First-principles data

formula; system; functional; remark; result
β-Si₃N₄(0001) (NH₂: 6.0/nm², NH: 6.0/nm²); "reaction N-SiI3* + NH3 → N-SiI2(NH2)* + HI (co-reactant's ligand exchange; following N-H* + SiI4 → N-SiI3* + HI; the grafted Si is bonded to one NH of the surface), 1.50 nm² surface cell"; transition-state theory on HSE06-D3(BJ)//r²SCAN+rVV10 with a CCSD(T) cluster correction; r2SCAN+rVV10 missed its lab check on barriers; "log10 of the reaction rate per free site (s⁻¹) from the gas phase at 1 Torr and 100 °C -2.9; log10 of the reaction rate per free site (s⁻¹) from the gas phase at 1 Torr and 200 °C -2.0; log10 of the reaction rate per free site (s⁻¹) from the gas phase at 1 Torr and 300 °C -1.4; log10 of the reaction rate per free site (s⁻¹) from the gas phase at 1 Torr and 400 °C -1.0; decadic logarithm of the unimolecular rate constant (s⁻¹) for reaction of the adsorbed complex at 100 °C 5.4; decadic logarithm of the unimolecular rate constant (s⁻¹) for reaction of the adsorbed complex at 200 °C 7.0"
α-quartz SiO2(10-10) with 7.6 vicinal silanols per nm²; "reaction O-H* + Si2Cl6 → O-Si(SiCl3)Cl2* + HCl (first ligand exchange; SiCl3 = trichlorosilyl), 1.31 nm² surface cell"; transition-state theory on r²SCAN+rVV10; this method missed its lab check on barriers; "log10 of the reaction rate per free site (s⁻¹) from the gas phase at 1 Torr and 100 °C -1.8; log10 of the reaction rate per free site (s⁻¹) from the gas phase at 1 Torr and 200 °C -1.6; log10 of the reaction rate per free site (s⁻¹) from the gas phase at 1 Torr and 300 °C -1.4; log10 of the reaction rate per free site (s⁻¹) from the gas phase at 1 Torr and 400 °C -1.3; decadic logarithm of the unimolecular rate constant (s⁻¹) for reaction of the adsorbed complex at 100 °C 3.4; decadic logarithm of the unimolecular rate constant (s⁻¹) for reaction of the adsorbed complex at 200 °C 5.1"
clean Ge(001)-2×1; "reaction GeH3SiH3(g) → GeH3* + SiH3* (dissociative adsorption; the two halves go to facing atoms of two dimer rows) at whichever two nearby dimer atoms give the lowest path (bare Ge and bare Ge), 2.56 nm² cell"; transition-state theory on rev-vdW-DF2//r²SCAN+rVV10; r2SCAN+rVV10 missed its lab check on barriers; "log10 of the reaction rate per free site in s⁻¹ from the gas at 1 Torr and 300 °C -0.1; log10 of the reaction rate per free site in s⁻¹ from the gas at 1 Torr and 400 °C 0.1; log10 of the reaction rate per free site in s⁻¹ from the gas at 1 Torr and 500 °C 0.3; log k (base 10, s⁻¹) referenced to the adsorbed state, T = 300 °C 7.0; log k (base 10, s⁻¹) referenced to the adsorbed state, T = 400 °C 7.8; log k (base 10, s⁻¹) referenced to the adsorbed state, T = 500 °C 8.4"
clean InN(10-10); "reaction NH2N(CH3)2(g) → NH2* + N(CH3)2* (dissociative adsorption; NH2 goes to the In atom and N(CH3)2 to the N atom) at two bonded surface atoms (bare In and bare N), 1.61 nm² cell"; transition-state theory on rev-vdW-DF2//r²SCAN+rVV10; "r2SCAN+rVV10 missed its lab check on barriers; a carrier lies partly on the slab's underside; a higher saddle may lie on the way"; "log10 of the reaction rate per free site in s⁻¹ from the gas at 1 Torr and 400 °C -2.8; log10 of the reaction rate per free site in s⁻¹ from the gas at 1 Torr and 550 °C -2.2; log10 of the reaction rate per free site in s⁻¹ from the gas at 1 Torr and 700 °C -1.8; log k (base 10, s⁻¹) referenced to the adsorbed state, T = 400 °C -2.7; log k (base 10, s⁻¹) referenced to the adsorbed state, T = 550 °C 0.2; log k (base 10, s⁻¹) referenced to the adsorbed state, T = 700 °C 2.2"
H-terminated Si₀.₅Ge₀.₅(100)-(2×1) with one H per dimer atom; "etch step (*Ge)(*Si)Ge(OH)2 + H2O(g) → (*Ge)Ge(OH)3 + *SiH (H2O breaking the Ge-Si back bond; once the site has reacted with 1 H2O), at the Ge that loses its 2.40 Å bond, starting from O at 1.79 and 1.80 Å, Si at 2.40 Å and Ge at 2.44 Å, 1.22 nm² surface cell"; transition-state theory on HSE06-D3(BJ)//r²SCAN+rVV10 with a CCSD(T) cluster correction; "r2SCAN+rVV10 missed its lab check on barriers; one random arrangement of the alloy"; "log10 of the reaction rate per free site in s⁻¹ from the gas phase at 1 Torr and 25 °C -23.6; log10 of the reaction rate per free site in s⁻¹ from the gas phase at 1 Torr and 250 °C -12.6; log10 of the reaction rate per free site in s⁻¹ from the gas phase at 1 Torr and 600 °C -6.7; decadic logarithm of the barrier-crossing rate constant in s⁻¹ from the adsorbed state at 25 °C -19.5; decadic logarithm of the barrier-crossing rate constant in s⁻¹ from the adsorbed state at 250 °C -5.9; decadic logarithm of the barrier-crossing rate constant in s⁻¹ from the adsorbed state at 600 °C 1.3"
fluorinated wurtzite ZnO(0001), with 5.6 bridging F per nm²; etch step *ZnF + HF(g) → *ZnF-F + H (on 1 O), where F is shared with Zn and Zn (HF splitting its H-F bond), at a site with one Zn that starts bonded to O at 1.93, O at 1.93, O at 1.94 and F at 2.07 Å, 1.08 nm² cell; transition-state theory on RPBE//r²SCAN+rVV10; "not checked against measurements; a barrierless path may exist; the polar slab has an unscreened field"; "log10 of the reaction rate per free site in s⁻¹ from the gas phase at 1 Torr and 250 °C -4.9; log10 of the reaction rate per free site in s⁻¹ from the gas phase at 1 Torr and 600 °C -1.8; decadic logarithm of the barrier-crossing rate constant in s⁻¹ from the adsorbed state at 25 °C -10.2; decadic logarithm of the barrier-crossing rate constant in s⁻¹ from the adsorbed state at 250 °C -0.2; decadic logarithm of the barrier-crossing rate constant in s⁻¹ from the adsorbed state at 600 °C 5.2"
Si(111) surface with F termination; reaction H(g) + F* → HF(g) (abstraction by a radical) at a surface Si atom, surface cell area 1.15 nm²; transition-state theory on rev-vdW-DF2//r²SCAN+rVV10; r2SCAN+rVV10 missed its lab check on barriers; "log10 of the reaction rate per free site in s⁻¹ from the gas at 1 Torr and 400 °C 2.8; log10 of the reaction rate per free site in s⁻¹ from the gas at 1 Torr and 600 °C 3.9; log10 of the reaction rate per free site in s⁻¹ from the gas at 1 Torr and 800 °C 4.5; log10 of the reaction rate per free site in s⁻¹ from the gas at 1 Torr and 1000 °C 5.0"
otherwise H-passivated 3C-SiC(001)-2×1; reaction SiH3CH3(g) → SiH2CH3* + H* (dissociative adsorption) at the two atoms of one dimer (bare Si and bare Si), surface cell area 1.52 nm²; transition-state theory on RPBE//r²SCAN+rVV10; r2SCAN+rVV10 missed its lab check on barriers; "log10 of the reaction rate per free site in s⁻¹ from the gas at 1 Torr and 1100 °C 0.6; log10 of the reaction rate per free site in s⁻¹ from the gas at 1 Torr and 1350 °C 0.9; log10 of the reaction rate per free site in s⁻¹ from the gas at 1 Torr and 1600 °C 1.1"
surface-fluorinated monoclinic ZrO₂(1̄11) (F coverage: 18.0 atoms/nm²); ligand transfer F* + NbCl5 → Cl* + NbFCl4, which hands Cl to a top Zr atom (originally bonded to 5 F and 3 O), surface unit cell of 1.33 nm²; transition-state theory on RPBE//r²SCAN+rVV10; "r2SCAN+rVV10 missed its lab check on barriers; a higher saddle may lie on the way; the starting site has a lower form; the surface is metastable, as it has a lower form"; "log10 of the reaction rate per free site (s⁻¹) from the gas at 1 Torr and 150 °C -16.5; log10 of the reaction rate per free site (s⁻¹) from the gas at 1 Torr and 250 °C -13.4; log10 of the reaction rate per free site (s⁻¹) from the gas at 1 Torr and 350 °C -11.3"
bare GaAs(110); etch step NF3(g) → F (on 1 Ga) + NF2 (on 1 As) (NF3 breaking its N-F bond), 1.35 nm² cell; transition-state theory on RPBE//r²SCAN+rVV10; not checked against measurements; "log10 of the reaction rate per free site in s⁻¹ from the gas phase at 1 Torr and 25 °C -5.5; log10 of the reaction rate per free site in s⁻¹ from the gas phase at 1 Torr and 250 °C -2.1; log10 of the reaction rate per free site in s⁻¹ from the gas phase at 1 Torr and 600 °C -0.1"